{"formula": "cubic nickel monoaluminide", "sg": "Pm-3m, #221", "case": "constant hydrostatic P = −2 GPa, tension ∥ [100], other σij relaxed, σ and ε referenced to the state under P alone", "xc": "RPBE", "remark": "past the first instability in r2SCAN", "true stress at 55% elongation [GPa]": 33.5, "true stress at 57.5% elongation [GPa]": 33.6, "true stress at 60% elongation [GPa]": 33.5, "true stress at 62.5% elongation [GPa]": 33.2, "true stress at 65% elongation [GPa]": 32.6}
{"formula": "Nb", "sg": "Im-3m", "case": "in tension along [111], other stresses relaxed", "xc": "DFT (PBEsol)", "true stress at 27.5% elongation [GPa]": 26.3}
{"formula": "molybdenum", "sg": "Im-3m, #229", "case": "periodically ordered alloy containing 1 Ge_Mo per 16 Mo lattice sites, Mo15Ge (Pm-3m), neutral cell, [100] uniaxial tension with lateral and shear stresses relaxed", "xc": "DFT (PBEsol)", "true stress at 1% elongation [GPa]": 3.25, "true stress at 2.5% elongation [GPa]": 7.75, "true stress at 5% elongation [GPa]": 14.3, "true stress at 7.5% elongation [GPa]": 19.3, "true stress at 10% elongation [GPa]": 22.9, "true stress at 12.5% elongation [GPa]": 24.4}
{"formula": "cubic indium(III) arsenide", "sg": "F-43m, #216", "case": "relaxed [111] tensile loading at a fixed hydrostatic pressure of 8 GPa, with the pressurized crystal as the stress and strain reference", "xc": "RPBE", "true stress at 15% elongation [GPa]": 13.2, "true stress at 17.5% elongation [GPa]": 14.5, "true stress at 20% elongation [GPa]": 15.4, "true stress at 22.5% elongation [GPa]": 15.7, "true stress at 25% elongation [GPa]": 15.6, "true stress at 27.5% elongation [GPa]": 15.2}
{"formula": "cubic zirconium monocarbide", "sg": "Fm-3m, #225", "case": "under [111] uniaxial tensile stress", "xc": "DFT (PBEsol)", "true stress at 1% elongation [GPa]": 3.81, "true stress at 2.5% elongation [GPa]": 9.52, "true stress at 5% elongation [GPa]": 18.9, "true stress at 7.5% elongation [GPa]": 28.0, "true stress at 10% elongation [GPa]": 36.5, "true stress at 12.5% elongation [GPa]": 44.3}
{"formula": "orthorhombic platinum silicide", "sg": "Pnma, #62", "case": "MnP-type, b < a < c, uniaxial tension along [100], all other stress components relaxed", "xc": "DFT (PBEsol)", "remark": "in r2SCAN the structure is unstable, or nearly so, even before it's strained", "true stress at 13.8% elongation [GPa]": 11.8, "true stress at 15% elongation [GPa]": 12.1, "true stress at 17.5% elongation [GPa]": 12.5, "true stress at 18.8% elongation [GPa]": 12.3, "true stress at 20% elongation [GPa]": 11.9}
{"formula": "titanium mononitride", "sg": "Fm-3m, #225", "case": "periodically ordered alloy containing 1 C_N per 8 N lattice sites, neutral Ti8N7C cell of symmetry Fm-3m, in tension along [100], other stresses relaxed", "xc": "RPBE", "true stress at 15% elongation [GPa]": 26.2, "true stress at 17.5% elongation [GPa]": 25.6}
{"formula": "BN", "sg": "P63/mmc", "case": "layered hexagonal structure, in tension along [10-10], other stresses relaxed", "xc": "rev-vdW-DF2", "true stress at 13.8% elongation [GPa]": 81.4, "true stress at 15% elongation [GPa]": 85.2, "true stress at 17.5% elongation [GPa]": 87.0, "true stress at 20% elongation [GPa]": 85.5, "true stress at 22.5% elongation [GPa]": 80.2}
{"formula": "hexagonal beryllia", "sg": "P6_3mc, #186", "case": "hexagonal wurtzite, tensile loading parallel to [2-1-10], cell otherwise free to deform", "xc": "RPBE", "true stress at 15% elongation [GPa]": 34.7, "true stress at 17.5% elongation [GPa]": 37.1, "true stress at 20% elongation [GPa]": 38.7}
{"formula": "tetragonal titanium trialuminide", "sg": "I4/mmm, #139", "case": "D022 structure, [100] tensile loading, all other stress components relaxed to zero", "xc": "RPBE", "true stress at 12.8% elongation [GPa]": 16.0, "true stress at 13.1% elongation [GPa]": 16.0, "true stress at 13.4% elongation [GPa]": 15.5, "true stress at 13.8% elongation [GPa]": 9.12, "true stress at 15% elongation [GPa]": 6.13}
{"formula": "copper", "sg": "Fm-3m, #225", "case": "periodically ordered alloy containing 1 Ag_Cu per 16 Cu lattice sites, neutral Cu15Ag cell of space group Im-3m, uniaxial tension along [110], other stress components relaxed", "xc": "DFT (r2SCAN)", "true stress at 8.8% elongation [GPa]": 4.54, "true stress at 10% elongation [GPa]": 4.04}
{"formula": "ruthenium metal", "sg": "P6_3/mmc, #194", "case": "periodically ordered alloy containing 1 Cd_Ru per 16 Ru lattice sites, neutral Ru15Cd supercell, space group P-6m2, uniaxial tension along [0001], all other stress components relaxed", "xc": "DFT (PBEsol)", "true stress at 1% elongation [GPa]": 4.86, "true stress at 2.5% elongation [GPa]": 11.6, "true stress at 5% elongation [GPa]": 21.1, "true stress at 7.5% elongation [GPa]": 27.9, "true stress at 10% elongation [GPa]": 31.3, "true stress at 12.5% elongation [GPa]": 32.5}
{"formula": "tetragonal titanium aluminide", "sg": "P4/mmm, #123", "case": "L1₀ lattice, pulled along [100], remaining stresses relaxed", "xc": "DFT (PBEsol)", "remark": "past the first instability in r2SCAN", "true stress at 15% elongation [GPa]": 17.1, "true stress at 16.2% elongation [GPa]": 17.7, "true stress at 17.5% elongation [GPa]": 18.0, "true stress at 18.1% elongation [GPa]": 17.8}
{"formula": "Ge", "sg": "Fd-3m", "case": "ordered alloy with S on 1 of 16 Ge sites, neutral Ge15S cell of symmetry R3m, in tension along [111], other stresses relaxed", "xc": "RPBE", "true stress at 1% elongation [GPa]": 0.80, "true stress at 2.5% elongation [GPa]": 1.81, "true stress at 5% elongation [GPa]": 3.27, "true stress at 7.5% elongation [GPa]": 4.77, "true stress at 10% elongation [GPa]": 5.98, "true stress at 12.5% elongation [GPa]": 6.80}
{"formula": "monoclinic gallium(III) oxide", "sg": "C2/m, #12", "case": "isostructural with β-Ga2O3, b < c < a setting, β = 104°, uniaxial deformation normal to (010) without Poisson relaxation", "xc": "RPBE", "true stress at 1.2% elongation [GPa]": 3.41, "true stress at 3% elongation [GPa]": 8.07, "true stress at 6% elongation [GPa]": 14.6}
{"formula": "hexagonal tungsten carbide", "sg": "P-6m2, #187", "case": "WC structure, uniaxial tensile stress along [2-1-10] superimposed on a constant 4 GPa hydrostatic pressure, stress and strain measured from the pressurized state", "xc": "DFT (PBEsol)", "true stress at 1% elongation [GPa]": 6.24, "true stress at 2.5% elongation [GPa]": 14.9, "true stress at 5% elongation [GPa]": 27.5, "true stress at 7.5% elongation [GPa]": 38.2, "true stress at 10% elongation [GPa]": 47.3, "true stress at 12.5% elongation [GPa]": 54.4}